Simulation summary

[Ziman's formula (on r²SCAN's electron-phonon coupling, with PBEsol's spin-orbit correction)] Mg3Ir2In2 (R-3m): phonon-limited temperature coefficient of resistivity α (300 K) = 0.347 % per K
[Ziman's formula (on r²SCAN's electron-phonon coupling, with PBEsol's spin-orbit correction)] Hf₃O (R3̄c, no. 167): phonon-limited temperature coefficient of resistivity α (300 K) = 0.365 % per K
[Ziman's formula (on r²SCAN's electron-phonon coupling, with PBEsol's spin-orbit correction)] TiWAu (P4/nmm, no. 129), spin-orbit: if heavy: phonon-limited temperature coefficient of resistivity α (300 K) = 0.369 % per K
[Ziman's formula (on r²SCAN's electron-phonon coupling, with PBEsol's spin-orbit correction)] NiAs-type CuSn (P63/mmc): phonon-limited temperature coefficient of resistivity α (300 K) = 0.348 % per K
[Ziman's formula (on r²SCAN's electron-phonon coupling, with PBEsol's spin-orbit correction)] Nb2SnC MAX phase (P63/mmc): phonon-limited temperature coefficient of resistivity α (300 K) = 0.399 % per K
[Ziman's formula (on r²SCAN's electron-phonon coupling, with PBEsol's spin-orbit correction)] PbSc₃N₂ (P6₃/mmc, no. 194): phonon-limited temperature coefficient of resistivity α (300 K) = 0.425 % per K
[Ziman's formula (on r²SCAN's electron-phonon coupling, with PBEsol's spin-orbit correction)] Ca3TlN (Pm-3m): phonon-limited temperature coefficient of resistivity α (300 K) = 0.359 % per K
[Ziman's formula (on r²SCAN's electron-phonon coupling, with PBEsol's spin-orbit correction)] Ta₂Nb₂C₃ (R3̄m, no. 166), spin-orbit: if heavy: phonon-limited temperature coefficient of resistivity α (300 K) = 0.423 % per K
[Ziman's formula (on r²SCAN's electron-phonon coupling, with PBEsol's spin-orbit correction)] Ti₇TaN₈ (Fm3̄m, no. 225): phonon-limited temperature coefficient of resistivity α (300 K) = 0.412 % per K
[Ziman's formula (on r²SCAN's electron-phonon coupling, with PBEsol's spin-orbit correction)] La₃SnO (Pm3̄m, no. 221): phonon-limited temperature coefficient of resistivity α (300 K) = 0.352 % per K
[Ziman's formula (on r²SCAN's electron-phonon coupling, with PBEsol's spin-orbit correction)] TlSc₄N₃ (P6₃/mmc, no. 194): phonon-limited temperature coefficient of resistivity α (300 K) = 0.430 % per K
[Ziman's formula (on r²SCAN's electron-phonon coupling, with PBEsol's spin-orbit correction)] Hf₂TiC₃ (P3̄m1, no. 164): phonon-limited temperature coefficient of resistivity α (300 K) = 0.511 % per K
[Ziman's formula (on r²SCAN's electron-phonon coupling, with PBEsol's spin-orbit correction)] Th₃Ru₂Al₄ (P6̄2m, no. 189), spin-orbit: if heavy: phonon-limited temperature coefficient of resistivity α (300 K) = 0.350 % per K
[Ziman's formula (on r²SCAN's electron-phonon coupling, with PBEsol's spin-orbit correction)] Pd₃Pb₂Sb (Cmc2₁, no. 36): phonon-limited temperature coefficient of resistivity α (300 K) = 0.339 % per K
[Ziman's formula (on r²SCAN's electron-phonon coupling, with PBEsol's spin-orbit correction)] TaNb12In3 (Fm-3), spin-orbit: if heavy: phonon-limited temperature coefficient of resistivity α (300 K) = 0.356 % per K
[Ziman's formula (on r²SCAN's electron-phonon coupling, with PBEsol's spin-orbit correction)] Hf4N5 (I4/m): phonon-limited temperature coefficient of resistivity α (300 K) = 0.408 % per K
[Ziman's formula (on r²SCAN's electron-phonon coupling, with PBEsol's spin-orbit correction)] HfZr₃N₄ (R3̄m, no. 166): phonon-limited temperature coefficient of resistivity α (300 K) = 0.417 % per K
[Ziman's formula (on r²SCAN's electron-phonon coupling, with PBEsol's spin-orbit correction)] Ca₂RhPtP₂ (Pmc2₁, no. 26): phonon-limited temperature coefficient of resistivity α (300 K) = 0.369 % per K
[Ziman's formula (on r²SCAN's electron-phonon coupling, with PBEsol's spin-orbit correction)] V₂SnC MAX phase: phonon-limited temperature coefficient of resistivity α (300 K) = 0.407 % per K
[Ziman's formula (on r²SCAN's electron-phonon coupling, with PBEsol's spin-orbit correction)] HfTaN (P3m1, no. 156), spin-orbit: if heavy: phonon-limited temperature coefficient of resistivity α (300 K) = 0.415 % per K
[Ziman's formula (on r²SCAN's electron-phonon coupling, with PBEsol's spin-orbit correction)] HfAl4C4 (P-3m1): phonon-limited temperature coefficient of resistivity α (300 K) = 0.466 % per K
[Ziman's formula (on r²SCAN's electron-phonon coupling, with PBEsol's spin-orbit correction)] Ti₂TaC (C2/m, no. 12): phonon-limited temperature coefficient of resistivity α (300 K) = 0.371 % per K
[Ziman's formula (on r²SCAN's electron-phonon coupling, with PBEsol's spin-orbit correction)] HfCuCd2 (I4/mmm): phonon-limited temperature coefficient of resistivity α (300 K) = 0.346 % per K
[Ziman's formula (on r²SCAN's electron-phonon coupling, with PBEsol's spin-orbit correction)] FeB-type hafnium monosilicide (Pnma, no. 62): phonon-limited temperature coefficient of resistivity α (300 K) = 0.390 % per K